DFT-PBEsol predicts that the band of the Si-O stretch of O bonded to Hf and Si (mixed with the Hf-O stretch of O bonded to Hf and Si; one mode per cell) at the reacting site before the step O-HfCl3* + H2O → O-HfCl2(OH)* + HCl (earlier: HfCl4 binds at O-H and loses Cl as HCl) on α-cristobalite SiO2(101) surface with 4.9 single silanol groups per nm² (in-plane cell area of 1.6 nm²) (remark: not checked against measurements) has an infrared intensity (per cell, field normal to the surface) of 320 km/mol.

DFT-PBEsol predicts that the band of the antisymmetric deformation of CH3 bonded to N (the lower in wavenumber of 2 such; 2 modes per cell) at the reacting site after the step Hf(NMe2)4 → Hf(NMe2)3* + NMe2* on bare Ru(0001) (1.0 nm² cell) (remark: not checked against measurements; the product may have lower forms) has an infrared intensity (per cell, field normal to the surface) of 2.7 km/mol.

DFT-PBEsol predicts that the band of the antisymmetric N-C stretch of CH3 bonded to N (mixed with the skeletal bend at Si bonded to N and three Si; rock of CH3 bonded to N; one mode per cell) at the reacting site after the step SiMe3(NMe2) → SiMe3* + NMe2* on bare Si(100), with buckled dimers (p(2×2)) (1.2 nm² cell) (remark: not checked against measurements; the product may have lower forms) has an infrared intensity (per cell, field normal to the surface) of 2.3 km/mol.

r2SCAN+rVV10 gives the band of the symmetric Ir-O stretch of O bonded to three Ir (4 modes per cell) on Ir(111), with a quarter layer of O in fcc hollows (2×2) (in-plane cell area of 1.0 nm²) (remark: not checked against measurements) an infrared intensity (per cell, field normal to the surface) of 14 km/mol.